{"compound": "Y3Mg3IrCuAu", "space_group": "P-6", "method": "DFT-r2SCAN", "colour CIELAB (L*)": 82, "colour CIELAB (a*)": 1, "colour CIELAB (b*)": 4, "colour CIELAB (C*)": 4}
{"compound": "Rh2 Sb1 Y1", "space_group": "P2_1/m", "method": "DFT-r2SCAN", "resistivity times mean free path along worst axis [×10⁻¹⁶ Ω m²]": 36.4}